Formula & Space group & System & Theory & Remark & Charge-state transition level (2+/0) referenced to the VBM [eV] & Charge-state transition level (2+/0) under the CBM [eV] \\
\hline
zinc-blende AlAs & F-43m & Gd on Al's site & DD-RSH-CAM & a charge may not be stable; 4f levels left out & 0.20 & 2.04 \\